Computed values

Mg3Ba3Sb2AsH3 [#146] | N12 (remark: doubtful: it includes the strain energy of another functional's geometry) | mixing energy relative to BaMgAsH and BaMgSbH in the P3m1 structure: 2.597 meV per atom